- AgFe₂V₃O₁₂ (P1̄, #2): r2SCAN+U magnetic moment per atom 0.00 μB per atom
- perite PbBiO₂Cl: r2SCAN magnetic moment per atom 0.00 μB per atom
- NbSe₅ (Cmcm, #63): vdW-DF3-opt2 magnetic moment per atom 0.00 μB per atom
- TlAgHgSe₃ (Cm, #8): HSE06 magnetic moment per atom 0.00 μB per atom
- pseudobrookite-type Sc₂TiO₅: r2SCAN magnetic moment per atom 0.00 μB per atom
- Lu2HgO4 (C2/m): r2SCAN magnetic moment per atom 0.00 μB per atom
- Ti₇TaC₈ (Fm3̄m, #225): r2SCAN magnetic moment per atom 0.00 μB per atom
- TlMn₂Se₄ (P2/m, #10): r2SCAN magnetic moment per atom 1.00 μB per atom
- Cu2CdO4 (I41/a): r2SCAN magnetic moment per atom 0.00 μB per atom
- Sr2ZnSi (P21/m): r2SCAN magnetic moment per atom 0.00 μB per atom
- SnWO4 (Pnna): r2SCAN magnetic moment per atom 0.00 μB per atom
- YScNi (P2₁/m, #11): r2SCAN magnetic moment per atom 0.00 μB per atom